Calculated properties

* Sb<sub>3</sub>Se<sub>4</sub>, neutral missing Sb atom (site 1 of 2) in a sheet, 28-atom cell, Sb-rich: DFT-LDA (remark: doubtful: it includes the strain energy of another functional's geometry) formation energy -0.1 eV
* YCuO3 in Pbcm, Zn substituting for Cu, 1 in 8: hybrid DFT (HSE06) lattice constant a 3.750 Å, lattice constant b 12.23 Å, lattice constant c 5.272 Å, mean distance from the doped site to its 4 nearest neighbours 1.903 Å, change in volume per atom 0.500 %
* SrFeCoSi<sub>2</sub> (100) in No. 119, 5.9 Å film: DFT (PBEsol) mean distance to the nearest neighbour 2.402 Å, distance between the film's outermost nuclei 4.438 Å, shortest distance between two atoms 2.173 Å
* Mg<sub>3</sub>HfTi<sub>2</sub>N<sub>6</sub> (010) in No. 12, 9.2 Å film: optB88-vdW (remark: doubtful: it includes the strain energy of another functional's geometry) surface energy 2.6 J/m²